According to HSE06, trirutile-type magnesium tantalate has a strongest Raman line above 50 cm⁻¹ in HSE06 of 704 cm⁻¹, a scattering efficiency of the strongest Raman line above 50 cm⁻¹ in HSE06 of 122.2 10⁻⁹ per cm and steradian, a scattering efficiency of all the Raman lines above 50 cm⁻¹, longitudinal ones aside, in HSE06 of 419.9 10⁻⁹ per cm and steradian, a share of the strongest Raman line in the spectrum's area, in HSE06 of 29 % and a highest vibration at Γ, without the longitudinal shift, in HSE06 of 903 cm⁻¹.